Simulation summary

According to HSE06 + SOC, n-type carriers in scandium sesquisulfide [#70] has a Seebeck coefficient S at T = 900 K and doping concentration 1e+18 cm⁻³ of -658 μV K⁻¹, a Seebeck coefficient S at T = 900 K and doping concentration 1e+19 cm⁻³ of -460 μV K⁻¹, a Seebeck coefficient S at T = 900 K and doping concentration 1e+20 cm⁻³ of -265 μV K⁻¹ and a Seebeck coefficient S at T = 900 K and doping concentration 1e+21 cm⁻³ of -95 μV K⁻¹.
At the HSE06 + SOC level, n-type carriers in CuNb₃O₈ [#14] (remark: The electrons are so heavy that they may hop rather than move in bands, which the calculation assumes) shows a Seebeck coefficient S at T = 900 K and doping concentration 1e+18 cm⁻³ of -813 μV K⁻¹, a Seebeck coefficient S at T = 900 K and doping concentration 1e+19 cm⁻³ of -616 μV K⁻¹, a Seebeck coefficient S at T = 900 K and doping concentration 1e+20 cm⁻³ of -418 μV K⁻¹ and a Seebeck coefficient S at T = 900 K and doping concentration 1e+21 cm⁻³ of -221 μV K⁻¹.
At the r2SCAN + SOC level, n-type carriers in SrY₂Si₂S₈ [#9] (remark: The electrons are so heavy that they may hop rather than move in bands, which the calculation assumes) shows a Seebeck coefficient S at T = 900 K and doping concentration 1e+18 cm⁻³ of -767 μV K⁻¹, a Seebeck coefficient S at T = 900 K and doping concentration 1e+19 cm⁻³ of -569 μV K⁻¹, a Seebeck coefficient S at T = 900 K and doping concentration 1e+20 cm⁻³ of -370 μV K⁻¹ and a Seebeck coefficient S at T = 900 K and doping concentration 1e+21 cm⁻³ of -170 μV K⁻¹.
At the HSE06 + SOC level, p-type conduction in Ge₃Sb₂O₉ [#176] shows a Seebeck coefficient S at T = 900 K and doping concentration 1e+18 cm⁻³ of 696 μV K⁻¹, a Seebeck coefficient S at T = 900 K and doping concentration 1e+19 cm⁻³ of 498 μV K⁻¹, a Seebeck coefficient S at T = 900 K and doping concentration 1e+20 cm⁻³ of 302 μV K⁻¹ and a Seebeck coefficient S at T = 900 K and doping concentration 1e+21 cm⁻³ of 120 μV K⁻¹.
According to HSE06 + SOC, p-type conduction in gold monosulfide [#12] has a Seebeck coefficient S at T = 900 K and doping concentration 1e+18 cm⁻³ of 515 μV K⁻¹, a Seebeck coefficient S at T = 900 K and doping concentration 1e+19 cm⁻³ of 484 μV K⁻¹, a Seebeck coefficient S at T = 900 K and doping concentration 1e+20 cm⁻³ of 294 μV K⁻¹ and a Seebeck coefficient S at T = 900 K and doping concentration 1e+21 cm⁻³ of 135 μV K⁻¹.
At the HSE06 + SOC level, n-type carriers in BeAlSiO₄(OH) [#14] shows a Seebeck coefficient S at T = 900 K and doping concentration 1e+18 cm⁻³ of -540 μV K⁻¹, a Seebeck coefficient S at T = 900 K and doping concentration 1e+19 cm⁻³ of -344 μV K⁻¹ and a Seebeck coefficient S at T = 900 K and doping concentration 1e+20 cm⁻³ of -161 μV K⁻¹.
At the HSE06 + SOC level, n-type carriers in MgZn₂Se₃ [#9] shows a Seebeck coefficient S at T = 900 K and doping concentration 1e+18 cm⁻³ of -406 μV K⁻¹, a Seebeck coefficient S at T = 900 K and doping concentration 1e+19 cm⁻³ of -216 μV K⁻¹ and a Seebeck coefficient S at T = 900 K and doping concentration 1e+20 cm⁻³ of -74 μV K⁻¹.
At the r2SCAN + SOC level, p-type conduction in chalcopyrite CaGeN₂ shows a Seebeck coefficient S at T = 900 K and doping concentration 1e+18 cm⁻³ of 699 μV K⁻¹, a Seebeck coefficient S at T = 900 K and doping concentration 1e+19 cm⁻³ of 501 μV K⁻¹, a Seebeck coefficient S at T = 900 K and doping concentration 1e+20 cm⁻³ of 310 μV K⁻¹ and a Seebeck coefficient S at T = 900 K and doping concentration 1e+21 cm⁻³ of 160 μV K⁻¹.
At the HSE06 + SOC level, n-type carriers in ZnPt₃O₆ [#65] shows a Seebeck coefficient S at T = 900 K and doping concentration 1e+18 cm⁻³ of -350 μV K⁻¹, a Seebeck coefficient S at T = 900 K and doping concentration 1e+19 cm⁻³ of -561 μV K⁻¹, a Seebeck coefficient S at T = 900 K and doping concentration 1e+20 cm⁻³ of -374 μV K⁻¹ and a Seebeck coefficient S at T = 900 K and doping concentration 1e+21 cm⁻³ of -200 μV K⁻¹.
At the r2SCAN + SOC level, n-type carriers in Ca₂(CN₂)F₂ [#164] shows a Seebeck coefficient S at T = 900 K and doping concentration 1e+18 cm⁻³ of -598 μV K⁻¹, a Seebeck coefficient S at T = 900 K and doping concentration 1e+19 cm⁻³ of -400 μV K⁻¹, a Seebeck coefficient S at T = 900 K and doping concentration 1e+20 cm⁻³ of -211 μV K⁻¹ and a Seebeck coefficient S at T = 900 K and doping concentration 1e+21 cm⁻³ of -57 μV K⁻¹.
According to r2SCAN + SOC, p-type conduction in Rb₂(N₃)I [#127] has a Seebeck coefficient S at T = 900 K and doping concentration 1e+18 cm⁻³ of 801 μV K⁻¹, a Seebeck coefficient S at T = 900 K and doping concentration 1e+19 cm⁻³ of 603 μV K⁻¹, a Seebeck coefficient S at T = 900 K and doping concentration 1e+20 cm⁻³ of 404 μV K⁻¹ and a Seebeck coefficient S at T = 900 K and doping concentration 1e+21 cm⁻³ of 205 μV K⁻¹.
According to HSE06 + SOC, p-type conduction in molybdenum difluoride dioxide [#26] has a Seebeck coefficient S at T = 900 K and doping concentration 1e+18 cm⁻³ of 724 μV K⁻¹, a Seebeck coefficient S at T = 900 K and doping concentration 1e+19 cm⁻³ of 525 μV K⁻¹, a Seebeck coefficient S at T = 900 K and doping concentration 1e+20 cm⁻³ of 327 μV K⁻¹ and a Seebeck coefficient S at T = 900 K and doping concentration 1e+21 cm⁻³ of 128 μV K⁻¹.
At the HSE06 + SOC level, electrons in Cu2SiTe2Se [Cmc21] shows a Seebeck coefficient S at T = 900 K and doping concentration 1e+18 cm⁻³ of -492 μV K⁻¹, a Seebeck coefficient S at T = 900 K and doping concentration 1e+19 cm⁻³ of -463 μV K⁻¹, a Seebeck coefficient S at T = 900 K and doping concentration 1e+20 cm⁻³ of -272 μV K⁻¹ and a Seebeck coefficient S at T = 900 K and doping concentration 1e+21 cm⁻³ of -104 μV K⁻¹.
At the r2SCAN + SOC level, n-type carriers in AlSiSe [#166] shows a Seebeck coefficient S at T = 900 K and doping concentration 1e+18 cm⁻³ of -680 μV K⁻¹, a Seebeck coefficient S at T = 900 K and doping concentration 1e+19 cm⁻³ of -482 μV K⁻¹, a Seebeck coefficient S at T = 900 K and doping concentration 1e+20 cm⁻³ of -287 μV K⁻¹ and a Seebeck coefficient S at T = 900 K and doping concentration 1e+21 cm⁻³ of -115 μV K⁻¹.
At the r2SCAN + SOC level, p-type conduction in Ba₃ZrSn₂O₉ [#164] shows a Seebeck coefficient S at T = 900 K and doping concentration 1e+18 cm⁻³ of 835 μV K⁻¹, a Seebeck coefficient S at T = 900 K and doping concentration 1e+19 cm⁻³ of 637 μV K⁻¹, a Seebeck coefficient S at T = 900 K and doping concentration 1e+20 cm⁻³ of 439 μV K⁻¹ and a Seebeck coefficient S at T = 900 K and doping concentration 1e+21 cm⁻³ of 240 μV K⁻¹.
At the r2SCAN + SOC level, n-type carriers in ordered Mg₀.₂Zn₀.₈Te [#156] shows a Seebeck coefficient S at T = 900 K and doping concentration 1e+18 cm⁻³ of -470 μV K⁻¹, a Seebeck coefficient S at T = 900 K and doping concentration 1e+19 cm⁻³ of -285 μV K⁻¹ and a Seebeck coefficient S at T = 900 K and doping concentration 1e+20 cm⁻³ of -162 μV K⁻¹.
According to HSE06 + SOC, n-type carriers in MgPSe₂S [#12] has a Seebeck coefficient S at T = 900 K and doping concentration 1e+18 cm⁻³ of -709 μV K⁻¹, a Seebeck coefficient S at T = 900 K and doping concentration 1e+19 cm⁻³ of -510 μV K⁻¹, a Seebeck coefficient S at T = 900 K and doping concentration 1e+20 cm⁻³ of -314 μV K⁻¹ and a Seebeck coefficient S at T = 900 K and doping concentration 1e+21 cm⁻³ of -130 μV K⁻¹.
At the r2SCAN + SOC level, holes in elpasolite Cs2KScCl6 [Fm-3m] shows a Seebeck coefficient S at T = 900 K and doping concentration 1e+18 cm⁻³ of 830 μV K⁻¹, a Seebeck coefficient S at T = 900 K and doping concentration 1e+19 cm⁻³ of 632 μV K⁻¹, a Seebeck coefficient S at T = 900 K and doping concentration 1e+20 cm⁻³ of 433 μV K⁻¹ and a Seebeck coefficient S at T = 900 K and doping concentration 1e+21 cm⁻³ of 235 μV K⁻¹.
At the HSE06 + SOC level, n-type carriers in silicon dioxide [#36] shows a Seebeck coefficient S at T = 900 K and doping concentration 1e+18 cm⁻³ of -562 μV K⁻¹, a Seebeck coefficient S at T = 900 K and doping concentration 1e+19 cm⁻³ of -365 μV K⁻¹ and a Seebeck coefficient S at T = 900 K and doping concentration 1e+20 cm⁻³ of -175 μV K⁻¹.
According to r2SCAN + SOC, n-type carriers in MgGa₂Te₄ [#82] has a Seebeck coefficient S at T = 900 K and doping concentration 1e+18 cm⁻³ of -656 μV K⁻¹, a Seebeck coefficient S at T = 900 K and doping concentration 1e+19 cm⁻³ of -459 μV K⁻¹, a Seebeck coefficient S at T = 900 K and doping concentration 1e+20 cm⁻³ of -272 μV K⁻¹ and a Seebeck coefficient S at T = 900 K and doping concentration 1e+21 cm⁻³ of -128 μV K⁻¹.
According to HSE06 + SOC, p-type conduction in BaAuTeF [#129] has a Seebeck coefficient S at T = 900 K and doping concentration 1e+18 cm⁻³ of 616 μV K⁻¹, a Seebeck coefficient S at T = 900 K and doping concentration 1e+19 cm⁻³ of 419 μV K⁻¹, a Seebeck coefficient S at T = 900 K and doping concentration 1e+20 cm⁻³ of 229 μV K⁻¹ and a Seebeck coefficient S at T = 900 K and doping concentration 1e+21 cm⁻³ of 89 μV K⁻¹.
At the r2SCAN + SOC level, n-type carriers in K₅La₄Si₄O₁₆F [#82] (remark: The electrons are so heavy that they may hop rather than move in bands, which the calculation assumes) shows a Seebeck coefficient S at T = 900 K and doping concentration 1e+18 cm⁻³ of -898 μV K⁻¹, a Seebeck coefficient S at T = 900 K and doping concentration 1e+19 cm⁻³ of -700 μV K⁻¹, a Seebeck coefficient S at T = 900 K and doping concentration 1e+20 cm⁻³ of -502 μV K⁻¹ and a Seebeck coefficient S at T = 900 K and doping concentration 1e+21 cm⁻³ of -304 μV K⁻¹.
According to HSE06 + SOC, holes in Ag5BiSe4 [Immm] has a Seebeck coefficient S at T = 900 K and doping concentration 1e+18 cm⁻³ of 37 μV K⁻¹, a Seebeck coefficient S at T = 900 K and doping concentration 1e+19 cm⁻³ of 154 μV K⁻¹, a Seebeck coefficient S at T = 900 K and doping concentration 1e+20 cm⁻³ of 258 μV K⁻¹ and a Seebeck coefficient S at T = 900 K and doping concentration 1e+21 cm⁻³ of 80 μV K⁻¹.
According to HSE06 + SOC, electrons in matlockite-type SrClF [P4/nmm] has a Seebeck coefficient S at T = 900 K and doping concentration 1e+18 cm⁻³ of -569 μV K⁻¹, a Seebeck coefficient S at T = 900 K and doping concentration 1e+19 cm⁻³ of -372 μV K⁻¹ and a Seebeck coefficient S at T = 900 K and doping concentration 1e+20 cm⁻³ of -189 μV K⁻¹.